Computed values

PBEsol predicts that random substitution of ruthenium by chlorine in ruthenium aluminide (space group Pm-3m) (defect-to-lattice-site ratio 11.8:100, corresponding to 24% of the ruthenium positions) (remark: the lattice partly rebuilt itself on relaxing) has a shortest Cl–Cl distance of 2.77 Å, a minimum interatomic distance r_min for Cl-Ru pairs of 2.35 Å, a minimum interatomic distance r_min for Cl-Al pairs of 2.23 Å, a shortest Ru–Ru distance of 2.82 Å, a minimum interatomic distance r_min for Ru-Al pairs of 2.36 Å and a shortest Al–Al distance of 2.50 Å.